Calculated properties

## low-density amorphous InGaZnO4 (5.53 g/cm³), In atom (bonded to 4 O; 3.66 Å from the defect) at interstitial H (charge +1; as a hydroxyl; nearest metals Zn at 2.4 Å, Zn at 2.5 Å, Zn at 2.7 Å, In at 3.1 Å and Ga at 3.4 Å)
r2SCAN results
remark: not checked against measurements; a learned potential made the glass; includes a lasting rearrangement of the glass; without the cell's charged background, about 0.2 eV higher per unit of positive charge; with the core hole its sign may differ
In 1s BE shift (initial state only) vs. mean In BE of the defect-free film: 0.37 eV
In 1s binding energy shift in the initial-state approximation, relative to the same atom without the defect: 0.17 eV